DFT results

## a-Ga-Zn-O (cation ratio Ga:Zn = 1:2), O atom (bonded to 1 Ga and 3 Zn at 1.87 to 2.17 Å), no defects, quench #1
HSE06 on r²SCAN geometries results
remark: such values missed their lab check; a learned potential made the glass
¹⁷O C_Q: 2.11 MHz

## monoclinic (P21/c) Hf0.5Zr0.5O2 with Nb on 12.5% of the cation sites and compensating vacancies on 3.12% of the cation sites, stress-free, one quasi-random Zr14Hf13Nb4O64 cell
LDA results
remark: not checked against measurements
mean optical dielectric constant: 5.31